BaSrC₂O₆ [Pmn2₁, orthorhombic]; DFT-r2SCAN; compression modulus 60 GPa
cadmium cyanamide [R3, rhombohedral]; DFT-HSE06; theoretical smallest valence-to-conduction band separation at the same k-point 2.96 eV
CrTaO4 [Cmmm]; DFT-PBE; maximum magnetic moment on an individual atom 2.37 Bohr magnetons; μ0M 0.00 T; E(lowest non-FM order) − E(FM) -13 meV per magnetic atom
Eu₃B₂N₄ [Immm, orthorhombic]; DFT-r2SCAN; maximum magnetic moment on an individual atom 6.72 Bohr magnetons; μ0M 1.84 T; absolute DOS spin polarization at EF 94 %; E(lowest non-FM order) − E(FM) 15 meV per magnetic atom
magnesium chromate [Cmcm, orthorhombic]; DFT-r2SCAN; D_calc 3.22 g/cm³; energy above the convex hull of competing phases -82 meV atom⁻¹; cohesive energy of the solid 5.04 eV atom⁻¹
ferric vanadate [Pnc2, orthorhombic]; DFT-r2SCAN; ΔHf -2.1 eV atom⁻¹ [experiment: FeVO4 (P-1): formation enthalpy -277.72 kcal/mol (298 K)]
BiEu₂As [P6₃/mmc, hexagonal]; DFT-r2SCAN; ΔHf -1.1 eV atom⁻¹
CrSc₃O₆ [R-3, rhombohedral]; DFT-r2SCAN; theoretical smallest valence-to-conduction band separation at the same k-point 3.06 eV
α-NaOH [Cmcm]; DFT-r2SCAN; D_calc 2.11 g/cm³; energy above the convex hull of competing phases 9 meV atom⁻¹; cohesive energy of the solid 3.52 eV atom⁻¹ [experiment: density 2.03 g/cm³, cohesive energy 999.75 kJ/mol, or 3.4539 eV per atom (enthalpy of atomisation at 298.15 K)]
Ba₂SbBr [Fm-3m, cubic]; r²SCAN+rVV10; total magnetic moment per atom 0.0 μB/atom
Na2H(OH) [Pma2]; DFT-PBE; shear modulus 7.6 GPa; Young's modulus 20 GPa
potassium fluoride [F-43m, cubic]; DFT-PBE; D_calc 1.83 g/cm³; energy above the convex hull of competing phases 84 meV atom⁻¹; cohesive energy of the solid 3.64 eV atom⁻¹ [experiment: KF (Fm-3m): cohesive energy 3.77 eV per atom (enthalpy of atomisation); KF (cubic, Fm-3m): density 2.48 g/cm³ (298 K)]